Simulation summary

Task: estimate the r2SCAN+rVV10 result for triclinic C32H32Br2N4Pd (P-1).
Answer: principal EFG component Vzz at the Br site 39.0 ×10²¹ V/m², bromine electric field gradient (EFG) asymmetry parameter 0.16, abs(CQ) for Br 291 MHz and frequency of the uppermost Br NQR line 146 MHz

Q: What does r²SCAN give for tetragonal Ga3CrTi4 (I4/mmm)?
A: The ε1 at 633 nm is 5.3 and the imaginary dielectric function ε2(633 nm) is 30.

Task: estimate the r2SCAN+U result for orthorhombic VZnO3 (Cmcm).
Answer: hole effective mass along a 3.7 m0 and hole effective mass along c 11 m0

Q: What does r2SCAN+rVV10 give for tetragonal ZnLa5Te4 (I4/m)?
A: The elastic stiffness constant C16 is 21.0 GPa.